HSE06 gives orthorhombic KLaYMnO<sub>5</sub> (Imm2, #44) (remark: doubtful: the cell and its end members may not have kept one structure) an energy of mixing ΔE<sub>mix</sub> (reference states: KY<sub>2</sub>MnO<sub>5</sub> and KLa<sub>2</sub>MnO<sub>5</sub>, both in space group Immm) of 12.28 meV atom⁻¹.